First-principles data

compound; case; functional; remark; calculated band gap change due to dopant-induced lattice strain alone [eV]
bulk Ge (Fd-3m) containing Se_Ge defects at a site fraction of 1.56% (6.8×10²⁰ cm⁻³); periodic dopants in charge state q = 0, undoped lattice parameters from r2SCAN; r²SCAN; not checked against measurements; -0.029